Computed values

r2SCAN meta-GGA gives Ac2Hg5 (Ibam) a G of 13 GPa and an elastic modulus (E) of 35 GPa.
DFT (PBEsol) gives Sc4GeTe3 (No. 65) a G of 42 GPa and an elastic modulus (E) of 105 GPa.
r2SCAN meta-GGA gives double perovskite LiLa2NbO6 a G of 57 GPa and an elastic modulus (E) of 144 GPa.
r2SCAN meta-GGA predicts that HfCu4Cd (No. 216) has a G of 75 GPa and an elastic modulus (E) of 191 GPa.
r2SCAN meta-GGA predicts that K2HgSnTe4 (No. 121) has a G of 10 GPa and an elastic modulus (E) of 26 GPa.
r2SCAN+rVV10 gives ScSbTe3 (No. 160) a G of 21 GPa and an elastic modulus (E) of 53 GPa.
r2SCAN meta-GGA gives Er4CdS2 (No. 63) a G of 38 GPa and an elastic modulus (E) of 99 GPa.
r2SCAN+rVV10 predicts that Cu3GeSe4 (No. 121) has a G of 26 GPa and an elastic modulus (E) of 70 GPa.
r2SCAN+rVV10 predicts that O'-form P2O5 has a G of 44 GPa and an elastic modulus (E) of 101 GPa. When P2O5 (amorphous) is measured, the shear modulus is 12.1 GPa and the Young's modulus is 31.3 GPa (293 K).
r2SCAN meta-GGA predicts that YbZnIn (P63/mmc) has a G of 38 GPa and an elastic modulus (E) of 92 GPa.
r2SCAN meta-GGA predicts that CaPtTeO6 (P312) has a G of 56 GPa and an elastic modulus (E) of 144 GPa.
r2SCAN meta-GGA gives Sc5O7 (No. 12) a G of 94 GPa and an elastic modulus (E) of 242 GPa.